Simulation summary

1. monoclinic HfO2 in P21/c, Ti on Hf's site next to a vacancy of O, charge 0, spin 1, on the O site with 3 Hf at a mean 2.08 Å, about C1 symmetry, nucleus: Hf with 7 O at 2.06 to 2.26 Å, 3.33 Å from the atom with the most spin: DFT-HSE06 (remark: hardly checked against measurements for such a metal; the isotropic part lacks core polarization) ¹⁷⁷Hf isotropic hyperfine parameter a_iso 7.19 MHz, ¹⁷⁷Hf anisotropic hyperfine parameter b (A∥ = a + 2b) -0.20 MHz
2. amorphous In-Ga-Zn oxide (In:Ga:Zn = 5:1:6), O atom (bonded to 3 In and 2 Zn; to 3 In and 1 Zn without the defect; 2.42 Å from the defect) at an O vacancy holding one H (charge -1; as H on metal; the missing O was bonded to 1 In and 3 Zn; nearest metals Zn at 1.6 Å, Zn at 1.8 Å, In at 2.0 Å, Zn at 2.2 Å and Zn at 3.1 Å): DFT-r2SCAN (remark: such values missed their lab check; a learned potential made the glass; it may ionize in a larger cell; metals trap two of the electrons, and in HSE06 such forms are almost never as stable as charge +1) ¹⁷O quadrupole coupling C_Q (eQV_zz/h) -1.66 MHz, electric field gradient asymmetry parameter 0.68
3. reaction chain-C6* → 2 CCC* on δ-Ni2Si(100), chain-C6: a chain of bare carbon atoms: non-spin-polarized r2SCAN+rVV10//rev-vdW-DF2 (remark: the same calculation in rev-vdW-DF2 missed its lab check; these minima needn't be the lowest) forward barrier height from the neighbouring reactant-side minimum to the transition state 0.791 eV, ETS − E(local minimum just after the TS) 0.845 eV
4. dissociative ionization of gaseous MoCl₄Br into MoCl₃Br + Cl⁺ + 2 e⁻ by electron impact: PBE0-D3(BJ)//ωB97X-D3(BJ) (remark: not checked against measurements) thermodynamic threshold (T = 0 K) 14.84 eV
5. SiH₂Cl₂ + H₂O₂ → SiH₂ClOOH + HCl (gas-phase protonolysis): transition-state theory with Eckart tunneling on PBE0-D3(BJ)//ωB97X-D3(BJ) (remark: the same calculation in ωB97M-V missed its lab check on rates; part of the path wasn't followed, so the barrier may be higher) log10 k_HPL at 100 °C (k in cm³/molecule/s) -22.9, log10 k_HPL at 200 °C (k in cm³/molecule/s) -21.1, log10 k_HPL at 300 °C (k in cm³/molecule/s) -19.8, log10 k_HPL at 400 °C (k in cm³/molecule/s) -18.9
6. W(CO)6 adsorbed on Si0.5Ge0.5(100)-(2×1), with one Cl on each dimer atom, coverage 0.82 per nm², intact: r2SCAN+rVV10 (remark: one random arrangement of the alloy) total Bader charge summed over the adsorbate atoms, net of nuclear charge -0.03 e, adsorbate-induced shift of the vacuum level -0.03 eV
7. gaseous Ni(CH3N(CH3)CH2C(CH3)O)(dmap), dmap: 1-dimethylamino-2-propoxide: PBE0-D3(BJ)//ωB97X-D3(BJ) energy of the quartet relative to the doublet 27.7 kJ/mol
8. gas-phase reaction HfCpCl3 + Si(OH)2(OSiH3)2 → Hf(OSi(OH)(OSiH3)2)CpCl2 + HCl, second reactant: a molecular model of a geminal silanol; surface modeled: silica: r2SCAN-D4//ωB97X-D3(BJ) (remark: not checked against measurements; the saddle lies below the separated products) 298 K activation enthalpy for the singlet channel measured from the separated-reactant asymptote -10.6 kJ/mol
9. low-density amorphous InGaZnO₄ (5.53 g/cm³), 15 O atoms (those within 4 Å of the defect) at an O vacancy holding two H (charge 0; as two H on metals; the missing O was bonded to 2 In, 1 Ga and 1 Zn; nearest metals Ga at 1.7 Å, Zn at 2.1 Å, In at 2.5 Å, In at 2.8 Å and Ga at 2.9 Å): DFT-r2SCAN (remark: not checked against measurements; a learned potential made the glass) initial-state ⟨EB(defect) − EB(no defect)⟩ for the O 1s level of the same atoms -0.10 eV
10. the gas-phase reaction [ZnH(NH2)]2 → 2 ZnH(NH2): a collision-limit estimate on ωB97M(2)//PBE0-D3(BJ) (remark: not checked against measurements) log10 k∞ (s⁻¹), upper bound, 200 °C 3.5, log10 k∞ (s⁻¹), upper bound, 300 °C 6.1, log10 k∞ (s⁻¹), upper bound, 400 °C 7.8
11. CHNH₂* → CNH₂* + H* on Rh(111): rev-vdW-DF2 (remark: not checked against measurements) reaction energy with each species adsorbed separately -0.47 eV
12. zinc blende ZnO with Mg on 66.7% of the cation sites, stress-free, one quasi-random Mg32Zn16O48 cell: DFT-r2SCAN (remark: not checked against measurements) lattice constant a 4.557 angstrom